{"formula": "β-yttrium fluoride", "xc": "r²SCAN", "mean Bader basin volume (Y) [Å³]": 11.5, "mean Bader basin volume (F) [Å³]": 12.1}
{"formula": "C₃Si₃Ti₄V₂", "sg": "C2/c, monoclinic", "xc": "r²SCAN", "mean Bader basin volume (Ti) [Å³]": 9.0, "mean Bader basin volume (V) [Å³]": 9.0, "mean Bader basin volume (Si) [Å³]": 19.1, "mean Bader basin volume (C) [Å³]": 11.8}